DFT results

Calculations on the reaction O-H* + HfCl4 → O-HfCl3* + HCl (first ligand exchange) on dried amorphous SiO2, with strained, exposed Si and 1.4 free OH per nm² (1.45 nm² cell) with r²SCAN+rVV10 (remark: one patch of a glass that a learned potential made) yield a Bader charge of the reacting O atom at the transition state of -1.47 e, a Bader charge of the reacting H atom at the transition state of 0.48 e, a Bader charge of the reacting Hf atom at the transition state of 2.48 e and a Bader charge of the reacting Cl atom at the transition state of -0.53 e.